With r²SCAN+rVV10//rev-vdW-DF2, we obtain for the elementary step *H<sub>2</sub>O<sub>2</sub> → 2 *OH on Ir(111) in the presence of 7.8 preadsorbed CO species per nm² (cell cross-section 1.03 nm^2) (remark: the same calculation in rev-vdW-DF2 missed its lab check on clean surfaces' barriers; the layer rearranges into a higher form than its reference, and a lower one may exist; any barrier to entering the layer is left out) an E<sub>TS</sub> − E(gas-phase reactant) of -0.54 eV. With RPBE//rev-vdW-DF2, we obtain for the reaction HCOOH* → CHOH* + O* on Mo(110) precovered with 4.5 N(CH3)2 per nm² (1.12 nm² cell) (remark: the layer rearranges into a higher form than its reference, and a lower one may exist; any barrier to entering the layer is left out) an E<sub>TS</sub> − E(gas-phase reactant) of 0.67 eV. Calculations on the reaction Co(CH<sub>2</sub>CHCH<sub>2</sub>)(CO)<sub>3</sub>* → Co(CO)<sub>3</sub>* + CH<sub>2</sub>CHCH<sub>2</sub>* on Co/Si-terminated CoSi(100) precovered with 5.1 I per nm² (cell cross-section 1.56 nm^2) with rev-vdW-DF2 (remark: this method missed its lab check on clean surfaces' barriers; any barrier to entering the layer is left out) yield an E<sub>TS</sub> − E(gas-phase reactant) of 0.30 eV. With r²SCAN+rVV10//rev-vdW-DF2, we obtain for the reaction Cu(iPr-amd)* → Cu(CH3CH(CH2)NC(CH3)NCH(CH3)CH3)* + H* on Al-terminated θ-CuAl2(001) precovered with 5.5 C2H5 per nm² (1.83 nm² cell, iPr-amd: N,N'-diisopropylacetamidinate) (remark: the same calculation in rev-vdW-DF2 missed its lab check on clean surfaces' barriers; the surface itself rearranges; the layer rearranges into a higher form than its reference, and a lower one may exist) an E<sub>TS</sub> − E(gas-phase reactant) of -0.99 eV and a coverage-induced shift of the transition-state energy from its clean-surface value, both relative to the gas phase of 2.21 eV. Calculations on the decomposition of MoI<sub>4</sub>* to MoI<sub>3</sub>* + I* over silicon-terminated Mo<sub>3</sub>Si(110) with preadsorbed chlorine (7.4 atoms/nm²) (cell cross-section 1.35 nm^2) with rev-vdW-DF2 (remark: this method missed its lab check on clean surfaces' barriers; the layer rearranges into a higher form than its reference, and a lower one may exist; any barrier to entering the layer is left out) yield an E<sub>TS</sub> − E(gas-phase reactant) of -0.81 eV. Calculations on the reaction Co(tmeda)Cl2* → CoCl2* + tmeda* on Si-terminated CoSi2(111) precovered with 5.4 CH3 per nm² (1.49 nm² cell, tmeda: tetramethylethylenediamine) with r²SCAN+rVV10//rev-vdW-DF2 (remark: the same calculation in rev-vdW-DF2 missed its lab check on clean surfaces' barriers; the surface itself rearranges; any barrier to entering the layer is left out; DFT didn't follow the whole path) yield an E<sub>TS</sub> − E(gas-phase reactant) of -0.94 eV. Calculations on the reaction RhCp(CO)2* → Rh(cyclo[CCHCHCHCH])(CO)2* + H* on Rh(100) with r²SCAN+rVV10//rev-vdW-DF2 (remark: the same calculation in rev-vdW-DF2 missed its lab check) yield an E<sub>TS</sub> − E(gas-phase reactant) of -4.28 eV. Calculations on the reaction Ru(tmm)(CO)3* → Ru(CO)3* + tmm* on Al-terminated RuAl(100) precovered with 14.9 Al per nm² (1.61 nm² cell, tmm: trimethylenemethane) with r²SCAN+rVV10//rev-vdW-DF2 (remark: the same calculation in rev-vdW-DF2 missed its lab check on clean surfaces' barriers; the barrier may be far too high, as the path may not begin at the reactant's lowest pose; the surface itself rearranges; the layer is metastable; the path may rise further; only an estimate, as no saddle converged) yield an E<sub>TS</sub> − E(gas-phase reactant) of -1.56 eV.